Simulation summary

Crystal, Symmetry, Case, Method, Remark, Result
Ag8In3, C2/m, "(100) surface, 4.5 Å film", DFT (PBEsol), -, density of states within about 0.2 eV of the Fermi level 0.429 states/eV per atom
(110)-oriented tetragonal Ni3 Sc2 Y1 surface, "P4/mmm, no. 123", 9.0 Å film, DFT (PBEsol), -, density of states within about 0.2 eV of the Fermi level 0.687 states/eV per atom
orthorhombic Ga1 K1, "Pnma, no. 62", -, DFT (PBEsol), doubtful, density of states within about 0.2 eV of the Fermi level 0.186 states/eV per atom
Ru1 V5 W4, -, "(101)-oriented film, about 9 Å thick ({510} on the underlying cubic axes), with Nb for the outermost V", hybrid DFT (HSE06), -, density of states within about 0.2 eV of the Fermi level 0.569 states/eV per atom
NbW, Amm2, "(110) surface, 8.3 Å film", hybrid DFT (HSE06), -, density of states within about 0.2 eV of the Fermi level 0.709 states/eV per atom
Au3SbBi2, -, "(100) film, about 14 Å thick ({11-20} on the underlying hexagonal axes), with Pb for the outermost Bi", optB88-vdW, -, density of states within about 0.2 eV of the Fermi level 0.435 states/eV per atom
(001)-oriented orthorhombic As1 Bi1 Sr1 surface, "Cmcm, no. 63", 4.3 Å film, r2SCAN+D3(BJ)+SOC, doubtful, density of states within about 0.2 eV of the Fermi level 0.930 states/eV per atom
B1 Fe1 Ir1, -, "(100)-oriented film, about 8 Å thick (on the ordered crystal's own axes), with Co for the outermost Fe", DFT (r2SCAN), -, density of states within about 0.2 eV of the Fermi level 0.514 states/eV per atom; spin polarisation near the Fermi level -36.10 %; largest spin moment on one atom 3.069 μB
In2GaAs2Sb, P-3m1, "(10-10) surface, 6.8 Å film", DFT (PBEsol), doubtful, density of states within about 0.2 eV of the Fermi level 0.438 states/eV per atom
monoclinic Co2 Ge4 La3, "C2/m, no. 12", -, DFT (PBEsol), -, density of states within about 0.2 eV of the Fermi level 0.589 states/eV per atom; shear modulus (Hill average) 49.93 GPa; Young's modulus (Hill average) 126.7 GPa; Poisson's ratio (Hill average) 0.269; longitudinal speed of sound in a polycrystal 4.605 km/s; transverse speed of sound in a polycrystal 2.588 km/s
(100)-oriented tetragonal Ca1 Ge2 Pt1 Si1 surface, "I4mm, no. 107", 4.4 Å film, r2SCAN+SOC, -, density of states within about 0.2 eV of the Fermi level 0.633 states/eV per atom
tetragonal La1 Pd2 Zr1, "P4/mmm, no. 123", -, r2SCAN+rVV10, -, density of states within about 0.2 eV of the Fermi level 0.824 states/eV per atom; mean Fermi velocity 4.247 10⁵ m/s
Ru5Ir, P-62m, "(10-10) surface, 4.0 Å film", DFT (r2SCAN), doubtful, density of states within about 0.2 eV of the Fermi level 1.462 states/eV per atom
orthorhombic Ga2 Mg3 Rh1, "Immm, no. 71", -, DFT (PBEsol), -, density of states within about 0.2 eV of the Fermi level 0.465 states/eV per atom; shear modulus (Hill average) 25.29 GPa; Young's modulus (Hill average) 67.84 GPa; Poisson's ratio (Hill average) 0.341; longitudinal speed of sound in a polycrystal 4.619 km/s; transverse speed of sound in a polycrystal 2.268 km/s
(100)-oriented tetragonal Al5 Nb1 Ti2 surface, "I4/mmm, no. 139", 5.9 Å film, DFT (PBEsol), -, density of states within about 0.2 eV of the Fermi level 0.722 states/eV per atom
(112̄0)-oriented trigonal Au1 In2 Ni1 surface, "P3̄m1, no. 164", 4.2 Å film, DFT (PBEsol), -, density of states within about 0.2 eV of the Fermi level 0.588 states/eV per atom
monoclinic Mo1 S4 V1, "Cm, no. 8", -, HSE12, -, density of states within about 0.2 eV of the Fermi level 0.245 states/eV per atom
(010)-oriented orthorhombic Pt2 Ta1 surface, "Immm, no. 71", 9.8 Å film, r2SCAN+SOC, -, density of states within about 0.2 eV of the Fermi level 0.728 states/eV per atom
(311)-oriented cubic In1 Ni3 surface, "Pm3̄m, no. 221", 4.4 Å film, DFT (PBEsol), -, density of states within about 0.2 eV of the Fermi level 1.328 states/eV per atom; spin polarisation near the Fermi level -47.11 %; largest spin moment on one atom 0.522 μB
InTeS, Cmcm, "(100) surface, 7.8 Å film", DFT (LDA), doubtful, density of states within about 0.2 eV of the Fermi level 0.400 states/eV per atom
Ti2InS, R3m, "(11-20) surface, 5.0 Å film", hybrid DFT (HSE06), -, density of states within about 0.2 eV of the Fermi level 0.257 states/eV per atom
hexagonal Al1 Ti2, "P6₃/mmc, no. 194", -, r2SCAN+rVV10, -, density of states within about 0.2 eV of the Fermi level 1.024 states/eV per atom
Hf5 In2, -, "(100)-oriented film, about 13 Å thick ({211} on the underlying cubic axes)", DFT (PBEsol), -, density of states within about 0.2 eV of the Fermi level 1.137 states/eV per atom
CsCl-type TmAu, -, -, MS1, -, density of states within about 0.2 eV of the Fermi level 3.931 states/eV per atom; mean Fermi velocity 1.119 10⁵ m/s; spin polarisation near the Fermi level -86.37 %; largest spin moment on one atom 1.546 μB